Computed values

bare Ir(111), band of the scissor of CH2 bonded to C and Ir (mixed with the bend of CH bonded to two C and Ru; one mode per cell) at the reacting site after the step Ru(EtCp)2 → C14H17Ru* + H* (Ru(EtCp)2 dissociates at a C-H bond of an ethyl's CH3), 1.0 nm² cell / rev-vdW-DF2 (remark: not checked against measurements; the product may have lower forms) / IR band intensity per simulation cell (electric field along the surface normal): 0.1 km/mol
dangling bond of N3≡Ga• type near the SiO2 interface with both polar faces of Al0.25Ga0.75N, 0.6 Å into the Al0.25Ga0.75N from interface 1, the metal face, (0001), of Al0.25Ga0.75N against SiO2, total charge 0, reaction: among the atoms of Ga-H + HCl, a step that breaks Ga-O, Ga-H and Cl-H and forms Al-Cl and H-H / r2SCAN meta-GGA (remark: one path at one site in one model; an end point may not be fully relaxed; may include a change elsewhere in the stack; the path dips below its end; not checked against measurements) / EFS − EIS: -1.23 eV